When Na2SrCdSb2 (space group Pmc21) is calculated with G0W0 with spin-orbit coupling, the computed band gap is 0.81 eV.
When Na$_{4}$TiSe$_{4}$ (space group Pnma, No. 62) is calculated with r2SCAN+rVV10, the computed band gap is 2.45 eV.